Simulation summary

compound	symmetry	system	functional	ionization energy [eV]
6H-CdI2	#156	nanosheet, 4 layers	PBE+D3(BJ)	6.24